DFT results

crystal	space group	case	functional	remark	result
TiN	#225	Ni_i defect	PBEsol on r²SCAN geometries	not checked against measurements	solution energy of Ni relative to bulk Ni 6.07 eV
the aqueous cleavage of the Sn-O bond of Sn(CH3)(OH)2-OSn(OH)2CH3 (a cluster model of a tin-oxo resist) by NH3	-	3 further explicit waters, etchant at 1 mol/L, an alternative to the lowest path found, a path on which the metal first binds the new group	ωB97M-V/C-PCM//B3LYP-D4	this method missed its lab check; the metal has fewer neighbors than in many solids, so may react far more easily than its film; the metal may hold too few waters; ωB97M-V's barriers on metals are below measured ones; forms with a further bridge, which can be much lower, were left out	largest free energy barrier at 25 °C measured from the reactants or any preceding minimum 24.7 kJ mol⁻¹
glassy Ga2O3	-	O atom (neighbours Ga at 1.87 Å (which has 4 O), Ga at 1.89 Å (4 O), Ga at 2.14 Å (5 O); 2.82 Å from the defect) at an O vacancy (charge +1; the missing O was bonded to 3 Ga; nearest metals Ga at 1.7 Å, Ga at 2.0 Å, Ga at 2.3 Å, Ga at 3.1 Å and Ga at 3.6 Å)	HSE06 on r²SCAN geometries	not checked against measurements; a learned potential made the glass; this form is never the stable one in HSE06	¹⁷O a_iso -69.4 MHz; smallest-magnitude principal value of the ¹⁷O hyperfine tensor -58.3 MHz; principal ¹⁷O HFCC (middle in magnitude) -58.9 MHz; principal ¹⁷O HFCC (largest in magnitude) -91.0 MHz
MoO2(CH3)I adsorbed on the Mo(321) surface	-	-	rev-vdW-DF2	this method missed its lab check; some starts fell apart, so it may be short-lived	reaction energy of formation from solid molybdenum and the gases CH4, HI, H2O and H2 -5.25 eV
wurtzite ZnS with 25% Cd on the cation sublattice	-	zero stress, one Zn36Cd12S48 special quasirandom structure (SQS)	r²SCAN+rVV10	not checked against measurements	open-circuit LA velocity along c, v_L^D 5.57 km s⁻¹
α-cristobalite SiO2(101) with 4.9 single silanols per nm²	-	surface O atom (bonded to H and Si, and to Hf of the adsorbate; level with the adsorbate-free surface's top heavy atom) beside the adsorbed product of the step O-Hf(NEt2)3* + NH3 → O-Hf(NH2)(NEt2)2* + HNEt2 (earlier: Hf(NEt2)4 binds at O-H and loses NEt2 as HNEt2), coverage 0.61 per nm²	PBEsol ΔSCF on r²SCAN+rVV10 geometries	its lab check passed, but had no case like this; the product may have lower forms	O 1s XPS peak position on a binding-energy scale zeroed at the adsorbate-free surface's vacuum level and calibrated with one measured line 538.75 eV; ΔBE(O 1s) vs. the substrate peak 0.80 eV
an isolated pair of neutral O and Sn atoms	-	lowest electronic state found, the interaction energy over the bare nuclei's repulsion	scalar-relativistic r²SCAN	not checked against measurements	screening function χ at an internuclear separation of 0.2 Å 0.260; screening function χ at an internuclear separation of 0.25 Å 0.201; screening function χ at an internuclear separation of 0.3 Å 0.158; screening function χ at an internuclear separation of 0.35 Å 0.128; screening function χ at an internuclear separation of 0.4 Å 0.105; screening function χ at an internuclear separation of 0.45 Å 0.0867
the (10-18)[1-210] symmetric tilt grain boundary in hcp Ru	-	-	r²SCAN	this method missed its lab check	GB energy 1.726 J m-2; excess volume divided by interface area, δV 0.18 Å
alpha-Al2O3	-	Be_Al defect, q = +1, point group C1, approximately C3	r²SCAN	-	⟨d(Be–O)⟩ over 3 O neighbors of the defect Be 1.590 Å; total spin moment m_spin 2 Bohr magnetons
added Mo atom in a-Si:H (H content 10 at.%)	-	charge +2, Fermi level at the gap centre, ⟨lowest-energy site⟩ averaged over the simulation cells	DD-PBE0 on r²SCAN geometries	not checked against measurements; a learned potential made the glass; charge or spin leaves the guest in some cells; the glass settled further in some cells	solution energy referenced to the isolated Mo atom -4.98 eV
B2 ScAl	#221	(110) surface orientation, [001] transport direction, no grain boundaries, purely diffuse surface scattering	r²SCAN + a Boltzmann size-effect model	not checked against measurements; its bulk resistivity comes from a calculation that missed its lab check	thin-film resistivity at 295 K and 5 nm thickness 33.8 μΩ-cm; thin-film resistivity at 295 K and 10 nm thickness 24.3 μΩ-cm; thin-film resistivity at 295 K and 20 nm thickness 19.2 μΩ-cm
monoclinic HfO2(-111) hydroxylated to 2.3 bridged and 2.3 terminal OH groups/nm²	-	surface Hf atom (bonded to 7 O; 1.9 Å below the surface's top heavy atom; one of 3 alike)	PBEsol ΔSCF on r²SCAN+rVV10 geometries	its lab check passed, but had no case like this; its calibration, in a metal, may not carry over; less sure for a transition metal in a compound	Hf 4f7/2 BE (vs. E_vac, one-point calibration to experiment) 20.92 eV
amorphous In-Ga-Zn oxide (In:Ga:Zn = 4:2:3)	-	O atom (bonded to 2 In and 1 Zn; 1.76 Å from the defect) at interstitial H (charge -1; as a hydroxyl; nearest metals Zn at 2.5 Å, Zn at 2.5 Å, In at 2.6 Å, In at 2.9 Å and In at 3.0 Å)	r²SCAN	such values missed their lab check; a learned potential made the glass; it may ionize in a larger cell; metals trap two of the electrons, and in HSE06 such forms are almost never as stable as charge +1	¹⁷O quadrupole coupling C_Q (eQV_zz/h) 3.26 MHz; asymmetry η_Q of the quadrupole coupling tensor 0.34
the aqueous equilibrium [SbF(OH)5]⁻ + HF ⇌ [SbF2(OH)4]⁻ + H2O	-	-	r²SCAN-D4/SMD//B3LYP-D4 with no outer waters	not checked against measurements, and ωB97M-V/SMD's mean absolute error on binding constants is 8.1 log units	decadic logarithm of K_eq at 25 °C 8.1
amorphous SiO2 capped with amorphous Al2O3	-	O atom (bonded to 4 Al at 1.80 to 2.13 Å; 2.4 Å into the amorphous Al2O3 from the interface) in a stack	r²SCAN ΔSCF on HSE06 geometries	atoms' shifts narrowly missed their lab check; one small model of the interface	O 1s XPS peak shift towards higher binding energy from the average position inside the amorphous Al2O3 -0.01 eV
step in which adsorbed RhF6 and adsorbed Si react to give adsorbed RhF5 and adsorbed SiF on Rh(111)	-	-	harmonic transition-state theory on optB88-vdW//rev-vdW-DF2	the same calculation in rev-vdW-DF2 missed its lab check on barriers	log10 of the forward reaction rate per site in s⁻¹ at unit coverages and 200 °C 13.0; log10 of the forward reaction rate per site in s⁻¹ at unit coverages and 300 °C 13.1; log10 of the forward reaction rate per site in s⁻¹ at unit coverages and 400 °C 13.0; log₁₀(k_−1/s⁻¹), reverse step, per site with θ = 1 for each reacting adsorbate, T = 300 °C -12.2